{"compound": "NdNi2Ge2", "space_group": "I4/mmm", "method": "PBEsol", "density of states within about 0.2 eV of the Fermi level [states/eV per atom]": 3.628, "spin polarisation near the Fermi level [%]": 76.31, "largest spin moment on one atom [μB]": 3.229}
{"compound": "Mo1 S2 Te2 V1", "space_group": "P3m1", "method": "LDA", "density of states within about 0.2 eV of the Fermi level [states/eV per atom]": 0.472, "spin polarisation near the Fermi level [%]": -29.97, "largest spin moment on one atom [μB]": 0.444}